Simulation summary

Q: What does HSE06 hybrid DFT give for a 2D form of GeBi2Te4 (remark: doubtful)?
A: The electron affinity χ is 4.15 eV.

Q: What does DFT-LDA give for a sheet of WS2 (two layers, parallel, S over S)?
A: The E_vac − E_VBM is 5.42 eV.